Simulation summary

compound  symmetry  functional  result
orthorhombic Ti₅GeSi₂  Cmcm, no. 63  r2SCAN  bulk modulus 145 GPa
Zr2Co2In  P4/mbm  r2SCAN+DMFT at 600 K with a fixed double counting, paramagnetic  band gap of the paramagnetic state from DMFT 0.0 eV; ratio of the DMFT effective mass to the band mass 1.35; Sommerfeld parameter γ per f.u. in dynamical mean-field theory (DMFT) 16.0 mJ/(mol K²); instantaneous local moment (DFT+DMFT) 1.426 Bohr magnetons; DMFT persistent local moment 0.30 Bohr magnetons
tetragonal ScNi₂Ge₃  I4/mmm, no. 139  PBEsol  calculated bandgap 0.00 eV
hexagonal NaBaBi  P6̄2m, no. 189  HSE06  calculated smallest valence-to-conduction band separation at the same k-point 0.84 eV; calculated energy gap including spin-orbit interaction 0.39 eV